Computed values

According to mBEEF, neutral V(Sr) in rhombohedral Au₄Mg₂ScSr in R-3m, #166 (32-atom supercell) has a D(E) averaged from about 0.4 eV below to about 0.4 eV above EF of 0.530 states/eV per atom.
According to DFT (PBEsol), Cd substituting for In (14-fold site) in ZrTiPd2Cu2In2 in P-4m2 (1 in 8) has a D(E) averaged from about 0.4 eV below to about 0.4 eV above EF of 0.504 states/eV per atom.
According to PBEsol+SOC, tetragonal Co₂IrPdSi₂ in P4mm, #99 has a D(E) averaged from about 0.4 eV below to about 0.4 eV above EF of 1.015 states/eV per atom, a largest on-site spin moment of 0.486 Bohr magnetons and a maximum on-site orbital magnetic moment (absolute value) of 0.047 Bohr magnetons.
According to r2SCAN meta-GGA, trigonal CSiTaV in P-3m1, #164 has a D(E) averaged from about 0.4 eV below to about 0.4 eV above EF of 0.404 states/eV per atom.